Calculated properties

## Th<sub>2</sub>Al (I4/mcm)
r2SCAN meta-GGA results
crystallographic density D<sub>x</sub>: 9.63 g/cc
energy relative to competing phases: -6 meV atom⁻¹
E<sub>coh</sub>: 5.41 eV atom⁻¹
D(E<sub>F</sub>): 0.95 per eV per atom
expt.: density 9.67 g/cm³ (given as specific gravity)

## Ba7MgMn4Fe4O24 (Cm), neutral O vacancy
r2SCAN meta-GGA results
change in total supercell magnetisation on introducing a vacancy: 2 μ_B

## Sb<sub>2</sub>Si<sub>3</sub>O<sub>9</sub> (P6<sub>3</sub>/m)
r²SCAN+D4 results
E<sub>exf</sub>: 43.09 meV Å⁻²

## ScHf<sub>2</sub>N<sub>3</sub> (10-13) surface (P-3m1)
r2SCAN meta-GGA results
surface energy: 1.96 J m⁻²

## thallium(III) phosphate (TlPO<sub>4</sub>) (Cmcm)
r²SCAN+rVV10 results
bulk modulus: 77 GPa

## La<sub>3</sub>Nb<sub>8</sub>O<sub>24</sub> (C2/m)
r²SCAN+rVV10 results
remark: with most of the surface rearranged
equilibrium crystal shape (ECS) elongation: 1.05
Wulff shape flatness: 1.01
relative area of the most exposed facet family in the Wulff construction: 29 %
weighted surface energy γ̄ (Wulff shape): 1.22 J m⁻²
formation energy ΔE<sub>f</sub> for a 5 nm crystallite: -3.046 eV atom⁻¹
sphericity of the equilibrium crystal shape: 0.93

## Ag<sub>3</sub>BiTe<sub>4</sub> (P-1)
r²SCANh results
E<sub>f</sub>: -0.12 eV atom⁻¹

## InAlP2 (P-4m2), Cd on In's site
r²SCAN, against HSE06's band edges results
E<sub>A</sub> − E<sub>V</sub>: 0.14 eV
depth ΔE of the deepest defect level from the closer of E<sub>c</sub> and E<sub>v</sub>: 0.14 eV

## NaLiBeF<sub>4</sub> (Pnma)
r2SCAN meta-GGA results
total magnetic moment per atom: 0.00 μB per atom

## CsAu3Ga2 (Pnma)
r2SCAN meta-GGA results
crystallographic density D<sub>x</sub>: 10.42 g/cc
energy relative to competing phases: -16 meV atom⁻¹
E<sub>coh</sub>: 3.12 eV atom⁻¹
D(E<sub>F</sub>): 0.32 per eV per atom

## FeIr8 (I4/mmm)
r2SCAN meta-GGA results
equilibrium crystal shape (ECS) elongation: 1
Wulff shape flatness: 1.01
relative area of the most exposed facet family in the Wulff construction: 62 %
weighted surface energy γ̄ (Wulff shape): 2.59 J m⁻²
formation energy ΔE<sub>f</sub> for a 5 nm crystallite: 0.268 eV atom⁻¹
sphericity of the equilibrium crystal shape: 0.93

## InAsS<sub>3</sub> (Cmc2<sub>1</sub>), interstitial Ag
the study of a defect (r²SCAN+rVV10, against HSE06's band edges) results
defect formation energy at mid-gap under the most favorable growth conditions: 0.81 eV
interstitial formation energy at mid-gap (elemental reference): 0.34 eV